Simulation summary

r2SCAN+rVV10 run on Np3RaCs4O12 in Amm2 finished: volume = 19 Å3/atom
HSE06 run on BeLi4N2 in R-3m finished: formation energy from the elements = -0.6 eV atom⁻¹
r2SCAN+U+rVV10 run on Cs2CoBr4 in Pnma finished: current spin polarization along the optimal direction = 0.0 %, largest altermagnetic band splitting = 0.00 eV, average altermagnetic spin splitting = 0.000 eV, energy by which the lowest altermagnetic ordering is favored over its best non-AM competitor = -1.1 meV per magnetic atom
HSE06 run on Hg4Au3Ag5P8 in P2/m finished: computed energy band gap = 0.3 eV
PBE run on ZrTaRu2Sb2 in I-42d finished: total magnetic moment per atom = 0.0 μB per atom
r2SCAN run on CoBaN in Cmcm finished: mass per unit volume = 5.42 g/cm^3, energy relative to the most stable decomposition products = 29 meV per atom, cohesive energy per atom = 4.38 eV atom⁻¹
r2SCAN run on Be2Co2Zr in I4/mmm finished: formation energy from the elements = -0.2 eV atom⁻¹
r2SCAN run on LaYCu2Se4 in P3m1 finished: total magnetic moment per atom = 0.0 μB per atom